First-principles data

With ωB97M-V//r²SCAN+rVV10, we obtain for AlMe3 adsorbed on bare Si0.5Ge0.5(100), with buckled dimers (p(2×2)) (coverage 0.82 per nm², reacted: split into AlC2H6 (on Ge and Si) and CH3 (on Si), 1 Al-C bond opened) (remark: the same calculation in r2SCAN+rVV10 missed its lab check; one random arrangement of the alloy; counts from the monomer, though the vapour can be largely dimers) a reactive chemisorption energy, gas-phase reference (negative = exothermic) of -2.47 eV.

Calculations on SF4 on an initially clean (100) surface of TiN (coverage 0.86 per nm², reacted: split into SF (on Ti) and 3 × F (on Ti), 3 S-F bonds opened) with vdW-DF2 (remark: the same calculation in r2SCAN+rVV10 missed its lab check) yield a reactive chemisorption energy, gas-phase reference (negative = exothermic) of -8.54 eV.

Calculations on atomic O adsorbed on hydroxylated MgO(111), with 13.1 bridging OH per nm² (coverage 1.09 per nm², reacted: O2H (with OH from the surface, on Mg)) with r²SCAN+rVV10 (remark: not checked against measurements; other products may be lower) yield a reactive chemisorption energy, gas-phase reference (negative = exothermic) of -1.96 eV.

Calculations on O2 adsorbed on bare θ-TaN(0001), ending in Ta (coverage 1.12 per nm², reacted: split into 2 × O (on Ta), 1 O-O bond opened) with vdW-DF2 (remark: the same calculation in r2SCAN+rVV10 missed its lab check; the surface is metastable, as it has a lower form) yield a reactive chemisorption energy, gas-phase reference (negative = exothermic) of -10.91 eV.

With HSE06-D3//r²SCAN+rVV10, we obtain for In(NMe2)3 adsorbed on hydroxylated bixbyite In2O3(111), with 3.4 bridging OH per nm² (coverage 0.56 per nm², reacted: InC6H19N3 (with H from the surface, on In and O)) (remark: not checked against measurements; counts from the monomer, though the vapour can be largely dimers; other products may be lower) a reactive chemisorption energy, gas-phase reference (negative = exothermic) of -3.24 eV.

Calculations on SiF4/r-TiO2(110) (clean) (coverage 0.87 per nm², reacted: split into SiF3 (on O and Ti) and F (on Ti), 1 Si-F bond opened) with r²SCAN+rVV10 (remark: not checked against measurements; depends on the slab's thickness; other products may be lower) yield a reactive chemisorption energy, gas-phase reference (negative = exothermic) of -1.63 eV.

Calculations on AlEt3 adsorbed on bare Cu2O(111) (coverage 0.81 per nm², reacted: split into AlC4H10 (on Cu and O) and C2H5O (with O from the surface, unbound), 1 Al-C bond opened) with rev-vdW-DF2//r²SCAN+rVV10 (remark: not checked against measurements; counts from the monomer, though the vapour can be largely dimers; the surface is metastable, as it has a lower form; other products may be lower) yield a reactive chemisorption energy, gas-phase reference (negative = exothermic) of -4.03 eV.

With vdW-DF2, we obtain for Cr(CO)6 adsorbed on Ru(0001), with a quarter layer of O in hcp hollows (2×2) (coverage 0.99 per nm², reacted: split into CrC5O5 (on Ru) and CO (on Ru), 1 Cr-C bond opened) (remark: not checked against measurements; other products may be lower) a reactive chemisorption energy, gas-phase reference (negative = exothermic) of -1.08 eV.

With vdW-DF2, we obtain for ZnMe2 adsorbed on bare RuAl(110) (coverage 1.00 per nm², reacted: split into ZnCH3 (on Ru) and CH3 (on Al and Ru), 1 Zn-C bond opened) (remark: the same calculation in r2SCAN+rVV10 missed its lab check; other products may be lower) a reactive chemisorption energy, gas-phase reference (negative = exothermic) of -1.07 eV.

With ωB97M-V//r²SCAN+rVV10, we obtain for GaMe3 adsorbed on bare β-Si3N4(0001) (coverage 0.67 per nm², reacted: split into Ga (on N) and 3 × CH3 (on Si), 3 Ga-C bonds opened) (remark: not checked against measurements; the surface is metastable, as it has a lower form) a reactive chemisorption energy, gas-phase reference (negative = exothermic) of -7.30 eV.

Calculations on WF6 on clean Mo(110) (coverage 0.89 per nm², reacted: split into WF5 (on Mo) and F (on Mo), 1 W-F bond opened) with rev-vdW-DF2 (remark: the same calculation in r2SCAN+rVV10 missed its lab check; other products may be lower) yield a reactive chemisorption energy, gas-phase reference (negative = exothermic) of -3.16 eV.

With r²SCAN+rVV10, we obtain for adsorbed HF on hydroxylated bixbyite-type Y2O3(111), 3.1 bridging OH/nm² (coverage 0.52 per nm², reacted: split into F (on Y) and H (on O), 1 F-H bond opened) (remark: not checked against measurements; other products may be lower) a reactive chemisorption energy, gas-phase reference (negative = exothermic) of -2.37 eV.

Calculations on HF adsorbed on fluorinated monoclinic HfO2(001), with 7.6 bridging F per nm² (coverage 0.95 per nm², reacted: split into F (on Hf) and H (on O), 1 F-H bond opened) with RPBE-D3//r²SCAN+rVV10 (remark: not checked against measurements; one of several forms of this termination; the surface is metastable, as it has a lower form) yield a reactive chemisorption energy, gas-phase reference (negative = exothermic) of -1.24 eV.

Calculations on clean NiSi(010) with adsorbed RuO4, face indexed in Pnma with b the shortest axis (coverage 0.89 per nm², reacted: split into RuO3 (on Ni and Si) and O (on Si), 1 Ru-O bond opened) with rev-vdW-DF2 (remark: not checked against measurements; the thin slab distorts; the surface is metastable, as it has a lower form; other products may be lower) yield a reactive chemisorption energy, gas-phase reference (negative = exothermic) of -7.16 eV.

Calculations on NO on Si(100)-(2×1) where every dimer carries one OH on one atom and one H on the other, the OH always on the same side of the row (coverage 0.85 per nm², reacted: its N on 2 Si, its O on 1 Si, inserted into a surface bond, and in the surface 2 Si-Si bonds opened) with RPBE-D3//r²SCAN+rVV10 (remark: not checked against measurements; other products may be lower) yield a reactive chemisorption energy, gas-phase reference (negative = exothermic) of -1.24 eV.

Calculations on HCl on the clean wurtzite ZnO(10-10) surface (coverage 0.75 per nm², reacted: split into Cl (on Zn) and H (on O), 1 Cl-H bond opened) with RPBE-D3//r²SCAN+rVV10 (remark: not checked against measurements) yield a reactive chemisorption energy, gas-phase reference (negative = exothermic) of -2.07 eV.